Calculated properties

| crystal | symmetry | method | cell volume per atom [Å3/atom] |
|---|---|---|---|
| monoclinic PtGeSi | P2<sub>1</sub>/c, #14 | r²SCAN | 18 |
| tetragonal Zr<sub>4</sub>Mn<sub>4</sub>Si<sub>7</sub> | I4/mmm, #139 | r²SCAN | 15 |
| PuWN3 | Ama2 | r²SCAN | 15 |
| tetragonal La<sub>4</sub>ZrN<sub>5</sub> | I4, #79 | r²SCAN | 17 |
| monoclinic MgFe<sub>2</sub>(PO<sub>4</sub>)<sub>2</sub> | C2/c, #15 | r²SCAN+U | 11 |
| monoclinic PtTeICl | P2<sub>1</sub>/m, #11 | r²SCAN+rVV10 | 26 |
| monoclinic CsC<sub>2</sub>O<sub>2</sub> | C2/m, #12 | r²SCAN | 19 |
| rhombohedral K<sub>2</sub>PbBeBr<sub>6</sub> | R3, #146 | r²SCAN+rVV10 | 36 |
| hexagonal ScNiIn | P-62m, #189 | r²SCAN | 18 |
| monoclinic Y<sub>3</sub>Zn<sub>2</sub>In<sub>4</sub> | C2/m, #12 | r²SCAN | 23 |
| Ag2 Au1 Cs1 Te2 | C2/m | r²SCAN+rVV10 | 30 |
| monoclinic Rb<sub>3</sub>Ag<sub>2</sub>CoF<sub>9</sub> | C2/m, #12 | r²SCAN+U | 16 |
| orthorhombic FrAuNpSe<sub>3</sub> | Cmcm, #63 | r²SCAN+rVV10 | 30 |
| tetragonal La<sub>2</sub>TiRh<sub>3</sub>As<sub>4</sub> | P-4m2, #115 | r²SCAN | 19 |
| Ca2YTe3 | Immm | r²SCAN+rVV10 | 31 |
| Ca5Ag4Sn | P4/mmm | r²SCAN | 26 |
| monoclinic Ba<sub>2</sub>NiPoO<sub>6</sub> | C2/m, #12 | r²SCAN+U | 15 |
| triclinic BaWN<sub>3</sub> | P1, #1 | r²SCAN | 17 |
| Mn1 Ni1 Sc1 Si2 | I-4m2 | r²SCAN | 15 |
| orthorhombic Mn<sub>3</sub>Ir<sub>5</sub> | Cmmm, #65 | r²SCAN | 14 |
| orthorhombic Mg<sub>8</sub>Pd<sub>2</sub>Sn<sub>3</sub> | Cmmm, #65 | r²SCAN | 22 |
| orthorhombic YAu<sub>4</sub>Si<sub>2</sub> | Cmmm, #65 | r²SCAN | 18 |
| Mg3Ni3PtO8 | R-3m | r²SCAN+U | 10 |
| cubic CrMnIrGe | F-43m, #216 | r²SCAN | 14 |
| monoclinic Cs<sub>3</sub>CuHg<sub>2</sub>F<sub>9</sub> | C2/m, #12 | r²SCAN | 18 |
| monoclinic AuSiAs | C2, #5 | r²SCAN | 21 |
| Ti3NbMn | C2/m | r²SCAN | 16 |
| tetragonal KSr<sub>2</sub>Cr<sub>2</sub>F<sub>11</sub> | I4/mmm, #139 | r²SCAN+U | 15 |
| monoclinic Y<sub>6</sub>Sb<sub>3</sub>As<sub>2</sub>Te | C2/m, #12 | r²SCAN+rVV10 | 28 |
| monoclinic Cs<sub>5</sub>NpS<sub>6</sub> | C2/m, #12 | r²SCAN+rVV10 | 36 |
| orthorhombic Ag<sub>2</sub>GeTeS<sub>2</sub> | Imm2, #44 | r²SCAN+rVV10 | 25 |
| Ca3La2Pt2 | C2/m | r²SCAN | 31 |